Calculated properties

- Ba₂CuGe₂O₇ [P-42₁m, tetragonal]: r²SCAN and HSE06 maximum longitudinal piezoelectric stress coefficient 0.19 C m⁻², maximum d_33 over all directions 3.3 pC/N, largest piezoelectric shear constant d 9.0 pC/N, hydrostatic piezoelectric strain coefficient (magnitude) 0.0 pC/N, maximum g_33 over all directions 37.9 mV m/N, (k_t²)_max 0.3 %
- CdGaNO [Pca2₁, orthorhombic]: DFT (r2SCAN) maximum longitudinal piezoelectric stress coefficient 1.39 C m⁻², maximum d_33 over all directions 9.9 pC/N, largest piezoelectric shear constant d 13.5 pC/N, hydrostatic piezoelectric strain coefficient (magnitude) 0.9 pC/N, maximum g_33 over all directions 74.2 mV m/N, (k_t²)_max 6.9 %
- CsAlSiO4 [Pna21]: DFT (r2SCAN) maximum longitudinal piezoelectric stress coefficient 0.22 C m⁻², hydrostatic piezoelectric strain coefficient (magnitude) 0.6 pC/N, (k_t²)_max 0.6 %, maximum clamped-film piezoelectric constant e_31,f 0.35 C m⁻², energy-harvesting figure of merit FOM_max 2.0 GPa
- SrAsO3 [P1]: DFT (r2SCAN) maximum longitudinal piezoelectric stress coefficient 0.42 C m⁻², maximum d_33 over all directions 15.3 pC/N, largest piezoelectric shear constant d 25.8 pC/N, hydrostatic piezoelectric strain coefficient (magnitude) 2.9 pC/N, maximum g_33 over all directions 205 mV m/N, (k_t²)_max 3.7 %
- BaC₂Ni [Amm2, orthorhombic]: DFT (r2SCAN) maximum longitudinal piezoelectric stress coefficient 0.25 C m⁻², maximum d_33 over all directions 3.6 pC/N, largest piezoelectric shear constant d 5.5 pC/N, hydrostatic piezoelectric strain coefficient (magnitude) 2.8 pC/N, maximum g_33 over all directions 20.2 mV m/N, (k_t²)_max 0.2 %
- La₂O₆W [P2₁2₁2₁, orthorhombic]: DFT (r2SCAN) maximum longitudinal piezoelectric stress coefficient 0.16 C m⁻², maximum d_33 over all directions 1.9 pC/N, largest piezoelectric shear constant d 13.8 pC/N, hydrostatic piezoelectric strain coefficient (magnitude) 0.0 pC/N, maximum g_33 over all directions 9.6 mV m/N, (k_t²)_max 0.1 %
- matteuccite (NaHSO₄·H₂O): DFT (r2SCAN) maximum longitudinal piezoelectric stress coefficient 0.37 C m⁻², maximum d_33 over all directions 9.6 pC/N, largest piezoelectric shear constant d 14.7 pC/N, hydrostatic piezoelectric strain coefficient (magnitude) 6.2 pC/N, maximum g_33 over all directions 172 mV m/N, (k_t²)_max 5.2 %
- BiGaO₃ [R3c, rhombohedral]: DFT (r2SCAN) maximum longitudinal piezoelectric stress coefficient 5.13 C m⁻², maximum d_33 over all directions 189 pC/N, largest piezoelectric shear constant d 374 pC/N, hydrostatic piezoelectric strain coefficient (magnitude) 27.6 pC/N, maximum g_33 over all directions 150 mV m/N, (k_t²)_max 39.6 %